According to RPA@r2SCAN, trigonal KPbIrH6 [#156] has an E_form of -0.09 eV per atom.
At the vdW-DF3-opt1 level, Ti4SnPN2 [P-6m2] shows an E_form of -1.45 eV per atom.
According to r2SCAN+SOC, tetragonal InAu2Al [#123] has an E_form of -0.10 eV per atom.
At the DFT-r2SCAN level, cubic BaSrAuBi [#216] shows an E_form of -1.00 eV per atom.
At the MACE-MPA-0 (machine-learned potential) level, tetragonal SrCuSi [#129] shows an E_form of -0.31 eV per atom.
According to PET-OMAD-S+D3(BJ) (machine-learned potential), tetragonal SrLiN [#107] has an E_form of -0.21 eV per atom.
According to AM05, tetragonal Co2PdAl3 [#123] has an E_form of -0.70 eV per atom.
According to rVV10, ZrTa2Si2 [P4/mbm] has an E_form of -0.56 eV per atom.
At the DFT-PBEsol level, triclinic KC4N3 [#2] shows an E_form of 0.13 eV per atom.
According to r2SCAN+D3(BJ)-ATM, trigonal BaSrAl4O8 [#162] has an E_form of -3.36 eV per atom.
According to OFR2, NaLi5H4At2 [C222] has an E_form of -0.61 eV per atom.
According to DFT-PBEsol, HfSiP2 [Pm] has an E_form of -0.80 eV per atom.
According to DFT-HSE06, tetragonal Y3IrNi2 [#123] has an E_form of -0.57 eV per atom.
At the DFT-r2SCAN level, tetragonal BaCu2Si2N [#139] shows an E_form of -0.54 eV per atom.
According to optB88-vdW, Y3AuCu2 [P4/mmm] has an E_form of -0.52 eV per atom.
At the mBEEF level, tetragonal YZr2NbO8 [#82] (remark: doubtful: it includes the strain energy of another functional's geometry) shows an E_form of -3.58 eV per atom.